Simulation summary

Calculations on a neutral scandium vacancy (VSc) (site 1 of 4) in ordered Sc0.625Al0.375N [P4mm, tetragonal] (supercell size: 32 atoms) with DFT-r2SCAN (remark: doubtful: the moment doesn't fit the electron count, so bands are partly filled on this k-mesh) yield a calculated widest gap near the Fermi level of 0.915 eV and a calculated gap between filled and empty levels of 0.000 eV.

With DFT (LDA), we obtain for hafnium incorporated on the magnesium sublattice (HfMg) in beta-NaFeO2-type MgN2Si (1 out of 8) (remark: doubtful: the moment doesn't fit the electron count, so bands are partly filled on this k-mesh) a calculated widest gap near the Fermi level of 3.334 eV and a calculated gap between filled and empty levels of 0.000 eV. As measured, undoped MgN2Si (Pna21) has a band gap of 5.6 eV (X-ray emission and absorption).

Calculations on AlAsB2P2 [C2, monoclinic] with DFT-HSE06 yield a calculated widest gap near the Fermi level of 1.270 eV and a calculated gap between filled and empty levels of 1.270 eV.

With DFT-r2SCAN, we obtain for silicon incorporated on the titanium sublattice (SiTi) in monoclinic Ba2O4Ti (1 out of 4) a calculated widest gap near the Fermi level of 4.799 eV and a calculated gap between filled and empty levels of 4.799 eV.

Calculations on Co substituting for Zn in ilmenite-type ZnGeO3 [R-3] (12.5% Co) with DFT-PBEsol (remark: doubtful) yield a calculated widest gap near the Fermi level of 0.802 eV.

With EV93, we obtain for the strontium yttrium fluoride SrY2F8 [C2, monoclinic] a calculated widest gap near the Fermi level of 7.122 eV and a calculated gap between filled and empty levels of 7.122 eV.

With AM05, we obtain for lead incorporated on the indium sublattice (PbIn) (4-fold site) in indium bromide InBr2 [Pnna, orthorhombic] (1 out of 16) a calculated widest gap near the Fermi level of 1.768 eV and a calculated gap between filled and empty levels of 0.000 eV.

With DFT-HSE06, we obtain for a neutral O vacancy (site 4 of 4) in La3CuO6 [Cmc21] (40-atom cell) (remark: doubtful) a calculated widest gap near the Fermi level of 1.977 eV.

Calculations on a neutral astatine vacancy (VAt) (next to 3 K and 3 Rb) in At3KRb2 [P-3m1, trigonal] (supercell size: 24 atoms) with DFT-HSE06 yield a calculated widest gap near the Fermi level of 3.187 eV and a calculated gap between filled and empty levels of 0.000 eV.

With DFT-PBEsol, we obtain for a neutral gallium vacancy (VGa) (site 1 of 3) in scandium indium gallium nitride Sc2In3Ga3N8 [Cm, monoclinic] (supercell size: 32 atoms) (remark: doubtful: the cell, or its vacuum, may be too small for this result) a calculated widest gap near the Fermi level of 0.750 eV and a calculated gap between filled and empty levels of 0.210 eV.

With DFT-HSE06, we obtain for chlorine incorporated on the selenium sublattice (ClSe) (next to 1 Ag and 3 Pt) in platinum silver selenide Pt2AgSe4 [P2/m, monoclinic] (1 out of 16) a calculated widest gap near the Fermi level of 0.595 eV and a calculated gap between filled and empty levels of 0.000 eV.

Calculations on Cu substituting for Zn (next to 1 S and 3 Se) in MgZnSSe [Cm] (1 in 8) with DFT-HSE06 yield a calculated widest gap near the Fermi level of 2.084 eV, a calculated gap between filled and empty levels of 0.000 eV, a net spin moment of the cell of 1 μB and a largest spin moment on one atom of 0.302 μB.